DFT (PBEsol) gives a two-dimensional structure of As1 Bi3 Ge3 Sb2 Se12 (remark: doubtful: it includes the strain energy of another functional's geometry) an energy of mixing from GeBiSbSe4 and GeBiAsSe4 as such sheets of -0.533 meV/atom.